Computed values

At the hybrid DFT (HSE06) level, KCo₂ScCl₈ (C2/m) shows a calculated band gap of 4.1 eV.
According to DFT (r2SCAN), Hf₆PdIn₂ (P6̄2m) has a plasma frequency of 3.65 eV, a rms Fermi velocity of 3.97 ×10⁵ m/s, a resistivity times mean free path of 15.6 ×10⁻¹⁶ Ω m², a lowest plasma frequency of 1.62 eV, a highest plasma frequency of 5.89 eV and a resistivity times mean free path along best axis of 6.29 ×10⁻¹⁶ Ω m².
At the DFT (r2SCAN) level, La₈Cu₂In (C2/m) (remark: metallic, and in good metals electrons carry most of the heat) shows a bulk over shear modulus of 2.47, a longitudinal sound speed of 2.90 km/s, a transverse sound speed of 1.49 km/s, a mean sound speed of 1.66 km/s, a Debye temperature of 158 K and a minimum lattice thermal conductivity of 0.33 W/(m K).
At the DFT (r2SCAN) level, LaCu₃Si (I4mm) shows a mean Bader charge (La) of 1.55 e, a mean Bader charge (Cu) of -0.38 e and a mean Bader charge (Si) of -0.43 e.
According to r2SCAN+rVV10, C₁₅H₁₀AgN₅O₄ (P2₁) has an energy above hull of 354 meV/atom, a cohesive energy of 5.15 eV/atom and a density of 1.97 g/cm³.
At the r2SCAN+U level, LiCo₂O₄ (C2/c) shows a shear modulus of 81.1 GPa, a Young's modulus of 209 GPa, a Poisson ratio of 0.29, a density of 4.96 g/cm³, a hydrostatic bulk modulus of 162 GPa and a universal anisotropy index of 0.32.
According to DFT (r2SCAN), Ca₂MgIn (Fm3̄m) has an absorption of a small sphere in water (400 to 700 nm) of 21 μm²/μm³ and an absorption of a small sphere in water (700 to 1350 nm) of 8.6 μm²/μm³.
According to DFT (r2SCAN), AcNiSi₃ (I4mm) has an electrons per atom (filled shells, Ac 6d) of 2.4, a band centre from the Fermi level (filled shells, Ac 6d) of -4.08 eV, an electrons per atom (filled shells, Ac 5f) of 0.6, a band centre from the Fermi level (filled shells, Ac 5f) of -3.54 eV, an electrons per atom (filled shells, Ni 3d) of 8.8 and a band centre from the Fermi level (filled shells, Ni 3d) of -2.48 eV.
According to r2SCAN+U, RaCe₂Mn₂O₇ (I4/mmm) has a unscreened plasma energy of free electrons of 1.56 eV, a least unscreened plasma energy over polarisations of 0.60 eV, a lowest plasmon of 1.30 eV, a width of clear window above plasmon of 0.00 eV, a sunlight absorbed by an opaque piece of 77 % and a daylight through a 10 nm film of 85 %.
At the r2SCAN+U level, BaMgCoF₇ (P2₁/c) shows an energy above hull of 11 meV/atom and a density of 4.56 g/cm³.
At the r2SCAN+U shifted to the HSE06 gap level, CoSc₂O₄ (Fd3̄m) shows a refractive index at long wavelengths of 1.97, an electronic permittivity of 3.90, a refractive index at 589 nm of 2.01, a Abbe number of 35, an onset of direct absorption at 1 per μm of 4.95 eV and a calculated onset above band gap of 0.17 eV.
According to DFT (r2SCAN), SrPd₃Ga₉ (C2/m) has a nearest neighbours (Pd–Ga) of 2.63 Å, a nearest neighbours (Ga–Ga) of 2.64 Å and a nearest neighbours (Sr–Ga) of 3.19 Å.
At the DFT (r2SCAN) level, Zn2In3Ga9 (Immm) shows a reflectance (450 nm) of 87 %, a reflectance (550 nm) of 87 %, a reflectance (633 nm) of 87 % and a reflectance (650 nm) of 86 %.
According to r2SCAN+rVV10, C₄H₁₄Cl₄HgN₂ (P2₁/c) has a hole mass (at 8° from c) of 1.3 m_e, a hole mass (along b) of 1.5 m_e and a hole mass (at 8° from the normal to the bc plane) of 4.4 m_e.
At the r2SCAN+rVV10 level, Y₄SnSb₂ (I4̄2d) shows a plasma frequency of 1.77 eV, a rms Fermi velocity of 2.69 ×10⁵ m/s, a resistivity times mean free path of 45.4 ×10⁻¹⁶ Ω m², a lowest plasma frequency of 1.75 eV, a highest plasma frequency of 1.81 eV and a resistivity times mean free path along best axis of 43.5 ×10⁻¹⁶ Ω m².
According to DFT (r2SCAN), MgPt₆Bi (P4/mmm) has a mean Bader basin volume (Mg) of 5.0 Å³, a mean Bader basin volume (Pt) of 18.2 Å³ and a mean Bader basin volume (Bi) of 16.4 Å³.